First-principles data

formula	case	theory	remark	result
the aqueous cleavage of the Al-O bond of Al(OH)2(H2O)-OSi(OH)3 (a cluster model of a silicate of Al) by two HF	3 further explicit waters, etchant at 1 mol/L, its parts already together, a path on which the metal first binds the new group	LC-ωPBE-D3(BJ)/SMD//B3LYP-D4	this method missed its lab check; the metal has fewer neighbors than in many solids, so may react far more easily than its film; the metal may hold too few waters; ωB97M-V's barriers on metals are below measured ones; forms with a further bridge, which can be much lower, were left out	free energy of activation ΔG_act (25 °C, max. rise from reactants or any prior minimum) 40.8 kJ mol⁻¹; base-10 logarithm of the per-bond Eyring rate in s⁻¹ at 25 °C and a pre-associated etchant concentration of 1 mol L⁻¹ 5.6
aqueous-phase reaction in which peroxyacetic acid oxidizes the Si–H bond of the silicon model cluster Si(SiH3)2F–H	microsolvated by 3 additional H2O, c(etchant) = 1 mol/L, oxidation in multiple steps	PBE0-D3(BJ)/SMD//B3LYP-D4	this method missed its lab check	free energy of activation ΔG_act (25 °C, max. rise from reactants or any prior minimum) 71.3 kJ mol⁻¹; log10(k_Eyring/s⁻¹) per bond at 25 °C with 1 mol/L etchant 0.3
aqueous-phase attack of the OH⁻ ion that cleaves the Si–N bond of Si(NH2)2(OH)-N(SiH3)2 (a cluster representing silicon nitride)	1 M etchant, 3 more waters treated explicitly, associative channel, distinct from the lowest-lying path found	LC-ωPBE-D3(BJ)/SMD//B3LYP-D4	this method missed its lab check; ωB97M-V's Si-N barriers are far below those from measured etch rates	free energy of activation ΔG_act (25 °C, max. rise from reactants or any prior minimum) 68.7 kJ mol⁻¹
the aqueous cleavage of the B-O bond of B(OH)2-OSi(OH)3 (a cluster model of borosilicate glass) by F⁻	3 further explicit waters, etchant at 1 mol/L, associative path	LC-ωPBE-D3(BJ)/SMD//B3LYP-D4	this method missed its lab check	free energy of activation ΔG_act (25 °C, max. rise from reactants or any prior minimum) 74.7 kJ mol⁻¹; log10(k_Eyring/s⁻¹) per bond at 25 °C with 1 mol/L etchant -0.3
the aqueous cleavage of the Zn-O bond of Zn(OH)(H2O)2-OZn(OH)(H2O)2 (a cluster model of an oxide of In, Ga, Zn or Sn, such as IGZO or ITO) by acid hydrolysis with H3O⁺	3 further explicit waters, etchant at 1 mol/L, hydrolysis	LC-ωPBE-D3(BJ)/SMD//B3LYP-D4	this method missed its lab check; a structure keeps a stray imaginary mode; the metal has fewer neighbors than in many solids, so may react far more easily than its film; the metal may hold too few waters; ωB97M-V's barriers on metals are below measured ones; forms with a further bridge, which can be much lower, were left out	free energy of activation ΔG_act (25 °C, max. rise from reactants or any prior minimum) 28.9 kJ mol⁻¹; log10(k_Eyring/s⁻¹) per bond at 25 °C with 1 mol/L etchant 7.7
H2O2-induced oxidation in water of the Ge–Si linkage in a Ge(SiH3)(OH)2–SiH3 cluster representing SiGe	microsolvated by 6 additional H2O, c(etchant) = 1 mol/L, oxidation in multiple steps	ωB97M-V/C-PCM//B3LYP-D4	this method missed its lab check; ωB97M-V's barriers for Ge and SiGe are far above those from measured etch rates	free energy of activation ΔG_act (25 °C, max. rise from reactants or any prior minimum) 88.0 kJ mol⁻¹; log10(k_Eyring/s⁻¹) per bond at 25 °C with 1 mol/L etchant -2.6
wet-etch step in which H3PO4 in water breaks the Si-O bond of the SiO2 cluster model Si(OSiH3)(OH)2-OH	associative attack at 1 molar etchant, with 3 more water molecules included explicitly	PBE0-D3(BJ)/SMD//B3LYP-D4	this method missed its lab check	free energy of activation ΔG_act (25 °C, max. rise from reactants or any prior minimum) 54.0 kJ mol⁻¹; log10(k_Eyring/s⁻¹) per bond at 25 °C with 1 mol/L etchant 3.3
acidic Si–O hydrolysis (cluster: Si(CH3)(OH)2-OSiH3, model for: low-k SiCOH, etchant: aq. H3O⁺)	associative attack at 1 molar etchant, with 3 more water molecules included explicitly	DLPNO-CCSD(T)/CBS//B3LYP-D4 plus ωB97M-V/SMD solvation	this method missed its lab check; probably too high, as the hydronium must stay beside the bond	free energy of activation ΔG_act (25 °C, max. rise from reactants or any prior minimum) 94.6 kJ mol⁻¹; log10(k_Eyring/s⁻¹) per bond at 25 °C with 1 mol/L etchant -3.8
aqueous cleavage of the Si-O bond of Si(OSi(OH)3)2(OH)-OSi(OH)3 (a cluster model of SiO2) by water	extra explicit H2O: 3, medium: pure water, mechanism: associative	PBE0-D3(BJ)/SMD//B3LYP-D4	this method missed its lab check	free energy of activation ΔG_act (25 °C, max. rise from reactants or any prior minimum) 88.4 kJ mol⁻¹; log10 of the Eyring rate constant per bond (s⁻¹) in pure water at 25 °C -2.7
the aqueous cleavage of the V-O bond of VO(OH)2-OVO(OH)2 (a cluster model of V2O5) by HF	3 further explicit waters, etchant at 1 mol/L, a path on which the metal first binds the new group	PBE0-D3(BJ)/SMD//B3LYP-D4	this method missed its lab check; the metal has fewer neighbors than in many solids, so may react far more easily than its film; the metal may hold too few waters; ωB97M-V's barriers on metals are below measured ones; forms with a further bridge, which can be much lower, were left out	free energy of activation ΔG_act (25 °C, max. rise from reactants or any prior minimum) 63.4 kJ mol⁻¹; log10(k_Eyring/s⁻¹) per bond at 25 °C with 1 mol/L etchant 1.7
aqueous-phase reaction in which peroxyacetic acid oxidizes the Si–H bond of the silicon model cluster SiH2(SiH3)–H	with 3 extra explicit solvent waters and 1 molar etchant, an alternative (concerted oxidation) to the lowest-lying pathway found	DLPNO-CCSD(T)/CBS//B3LYP-D4 plus ωB97M-V/SMD solvation	this method missed its lab check	free energy of activation ΔG_act (25 °C, max. rise from reactants or any prior minimum) 129.7 kJ mol⁻¹
the aqueous oxidation of the Si-Si bond of Si(SiH3)(CH3)(OH)-SiH3 (a cluster model of silicon with carbon) by peracetic acid	3 further explicit waters, etchant at 1 mol/L, multistep oxidation	LC-ωPBE-D3(BJ)/SMD//B3LYP-D4	this method missed its lab check	free energy of activation ΔG_act (25 °C, max. rise from reactants or any prior minimum) 105.5 kJ mol⁻¹; log10(k_Eyring/s⁻¹) per bond at 25 °C with 1 mol/L etchant -5.7